[DFT-r2SCAN] BaPt₂GaSi [P4/nmm]: Im ε_inter at ħω = 3 eV = 5.7, Im ε_inter at ħω = 5 eV = 6.2
[DFT-r2SCAN] SrLa₂Zn [P4/mmm]: Im ε_inter at ħω = 3 eV = 5.4, Im ε_inter at ħω = 5 eV = 4.8
[DFT-r2SCAN] BaCu₂ [P6/mmm]: Im ε_inter at ħω = 0.5 eV = 27, Im ε_inter at ħω = 0.75 eV = 28, Im ε_inter at ħω = 1 eV = 23, Im ε_inter at ħω = 1.25 eV = 21, Im ε_inter at ħω = 1.5 eV = 19, Im ε_inter at ħω = 2 eV = 12
[DFT-r2SCAN] SrGa₅ [I4/mmm]: Im ε_inter at ħω = 3 eV = 23, Im ε_inter at ħω = 5 eV = 5.3
[DFT-r2SCAN] Au2SiBi [R-3m]: Im ε_inter at ħω = 0.5 eV = 69, Im ε_inter at ħω = 0.75 eV = 48, Im ε_inter at ħω = 1 eV = 45, Im ε_inter at ħω = 1.25 eV = 43, Im ε_inter at ħω = 1.5 eV = 39, Im ε_inter at ħω = 2 eV = 25
[r2SCAN+rVV10] Sc₃ZrSb₄ [Cmmm]: Im ε_inter at ħω = 3 eV = 14, Im ε_inter at ħω = 5 eV = 7.8
[DFT-r2SCAN] RhPtIn [P6₃/mmc]: Im ε_inter at ħω = 0.5 eV = 56, Im ε_inter at ħω = 0.75 eV = 30, Im ε_inter at ħω = 1 eV = 30, Im ε_inter at ħω = 1.25 eV = 36, Im ε_inter at ħω = 1.5 eV = 29, Im ε_inter at ħω = 2 eV = 21
[DFT-r2SCAN] La2Pt6SiB [I4mm]: Im ε_inter at ħω = 0.5 eV = 21, Im ε_inter at ħω = 0.75 eV = 23, Im ε_inter at ħω = 1 eV = 30, Im ε_inter at ħω = 1.25 eV = 33, Im ε_inter at ħω = 1.5 eV = 33, Im ε_inter at ħω = 2 eV = 22